Simulation summary

crystal & space group & case & observed & method & remark & result \\
\hline
AlCoW(0001) & P3_112 & film 6.4 angstroms in thickness & - & PBE & doubtful: it includes the strain energy of another functional's geometry & specific surface energy 1.59 J m-2 \\
rutile GeO2(001) & - & film 5.8 angstroms in thickness & - & PBE & - & conduction band minimum below the vacuum level 5.83 eV \\
CoP3 & Im-3 & Cu substituting for Co, 1 in 8 & - & revPBE & - & density of states within about 0.4 eV of the Fermi energy 0.200 states/eV per atom \\
Cd3Mg4O7 & C2/m & - & - & PBE & - & atomic volume 11.5 Å³ per atom \\
Cl2ILi3 & I4/mmm & - & - & PET-OMAD-S (machine-learned potential) & - & atomic volume 19.9 Å³ per atom \\
BiGeSbTe4 & R3m & 2D slab, 1 ML & - & r2SCAN+rVV10 & - & mean nearest-neighbor separation 2.979 Å; z_max − z_min of the atomic positions 11.18 Å; cell parameter a 4.252 Å \\
MoSSe & - & point defect Cl(Se) in a sheet, 14.3% Cl-doped & - & PBEsol & doubtful & vacuum work function 3.97 eV \\
Pb3SSe2 & Immm & - & - & PBEsol & - & enthalpy of formation -0.54 eV atom⁻¹ \\
Al5AsSb4 & I-4 & - & - & MACE-MPA-0 (machine-learned potential) & - & bulk modulus B 55 GPa \\
L12 NaPb3(111) & - & film 11.2 angstroms in thickness & bulk NaPb3 (cubic, Pm-3m): band gap 0 eV (a metal, no gap) & PBEsol & - & computed band gap E_g 0.00 eV \\
AlHSnSr(11-20) & P3m1 & film 8.9 angstroms in thickness & - & SCAN & - & VBM depth below vacuum 4.00 eV \\
P2S3 & P-1 & sheet, 1 layer & - & PBE+D3(BJ) & - & VBM depth below vacuum 5.64 eV \\
B2TaNbO8 & I-4m2 & - & - & PBEsol & - & atomic volume 8.8 Å³ per atom \\
Mg3O5Zn2(100) & C2/m & film 17.5 angstroms in thickness & - & PBE+D3 & - & VBM depth below vacuum 4.25 eV \\
rock-salt ScS & Fm-3m & - & - & rev-vdW-DF2 & - & density of states within about 0.4 eV of the Fermi energy 0.504 states/eV per atom \\
MgO5Zn4(110) & I4/mmm & film 4.3 angstroms in thickness & - & PBEsol & - & VBM depth below vacuum 5.04 eV \\